We ran r²SCAN on an O vacancy near the interface of amorphous HfO2 on amorphous InGa3Zn2O8 (0.7 Å into the amorphous InGa3Zn2O8 from interface 2) (remark: one site in one model; one charge is only metastable; a lower structure may be missing; the same calculation in HSE06 missed its lab check) and found that its transition level above valence band of amorphous InGa3Zn2O8 (+2/+1) is 2.86 eV.

When an O vacancy near the interface of amorphous Al2O3 on amorphous InGa3Zn2O8 (6.5 Å into the amorphous InGa3Zn2O8 from interface 2, at a site bonded to 1 Ga + 2 In + 1 Zn) is calculated with HISS (remark: one site in one model; one charge is only metastable; the glass itself may hold the carrier; a nearby site is lower; a lower state of another sort isn't counted; not converged with the cell's size; a lower structure may be missing; the same calculation in HSE06 missed its lab check), the transition level above valence band of amorphous InGa3Zn2O8 (+2/+1) is 4.20 eV.